1. insertion reaction TaBr5 + SiHCl → Ta(SiHBrCl)Br4 in the gas phase: ωB97X-D3(BJ) (remark: the bond is only partly broken in the product) Hirshfeld charge on Ta in the product 0.36 e, Hirshfeld charge on Si in the product 0.18 e